Simulation summary

| Compound | Space group | Functional | Atomic volume [Å³/atom] |
|---|---|---|---|
| HfTi₂Ta₂N₅ | R3̄m, #166 | DFT-r2SCAN | 10.4 |